Computed values

## magnesium lead tin telluride MgPb3SnTe5 (R3m), R3m ordered phase, 21% dissimilar pairs
MACE-MPA-0 (machine-learned potential) results
energy measured from that of the R3m ordering with an unlike-pair fraction of 29%: 0.609 meV atom⁻¹

## Ge5SSe3Te (R3m), R3m ordered phase, 7% dissimilar pairs
SevenNet-l3i5 (machine-learned potential) results
energy measured from that of the R3m ordering with an unlike-pair fraction of 29%: -0.420 meV atom⁻¹

## Al5P2AsSb2 (R3m), R3m order with 14% unlike pairs
r²SCAN results
energy measured from that of the R3m ordering with an unlike-pair fraction of 29%: -0.445 meV atom⁻¹

## Sn3Si4Ge7 (R3m), R3m ordered phase, 14% dissimilar pairs
PBEsol results
energy measured from that of the R3m ordering with an unlike-pair fraction of 29%: -0.469 meV atom⁻¹